We ran DFT (PBE) on C2Hf2NTa (space group P-3m1) and found that its volume is 12 Å³ per atom.

We ran DFT (PBEsol) on Cu4HgS3Se2 (space group Cm) and found that its theoretical band gap is 0.0 eV.

We ran HSE06@PBE on Ga2Al2P3As (space group Amm2) (+2.4% uniaxial strain along [010], other dimensions held) and found that its theoretical band gap is 1.9 eV.

When Sc3In2N5 (space group R-3m) is calculated with PET-OMAD-S (machine-learned potential), the elastic constant C44 is 89.72 GPa, the Poisson's ratio (Hill average) is 0.257, the longitudinal speed of sound in a polycrystal is 7.397 km/s, the transverse speed of sound in a polycrystal is 4.233 km/s and the elastic Debye temperature is 616.7 K.

We ran DFT (PBEsol) on ordered GaP0.8As0.2 (space group R3m) (at 0.5 GPa) and found that its lattice constant a is 3.872 Å, its lattice constant c is 47.41 Å, its density is 4.430 g/cm³, its mean distance to the nearest neighbour is 2.359 Å, its shortest distance from As to its first shell of neighbours is 2.400 Å and its longest distance from As to its first shell of neighbours is 2.439 Å.

When Cs3NbO8 (space group I-42m) is calculated with DFT (PBEsol), the bulk modulus is 30 GPa.

When ordered Ge0.5Si0.5O2 (space group P321) ((0001)-plane biaxial strain: -0.8%) is calculated with CHGNet 0.3.0 (machine-learned potential), the energy relative to the unstrained cell is 0.467 meV/atom and the mean in-plane stress, positive in tension is -0.561 GPa.

When a freestanding sheet of Bi2S3Sb2SeTe2 is calculated with DFT (PBE), the theoretical smallest direct gap is 0.852 eV.

When ordered GeS0.5Se0.5 (space group Pmn21) is calculated with rev-vdW-DF2, the energy of formation is -0.3 eV per atom.

We ran DFT-LDA on NbPt2S2Te4 (space group P3m1) ((0001)-plane biaxial strain: +1%) and found that its density of states within about 0.2 eV of the Fermi level is 0.588 states/eV per atom.

When As2GaPSb2 (space group I-4m2) (with the lattice vectors of GaAl2PAs2) is calculated with DFT (PBE), the mean distance to the nearest neighbour is 2.387 Å and the mean distance from the Sb site to its 4 nearest neighbours is 2.527 Å.

We ran DFT (PBEsol) on CoCu5Sn6 (space group P-3m1) (+1% [1-100] uniaxial strain) and found that its volume is 18 Å³ per atom.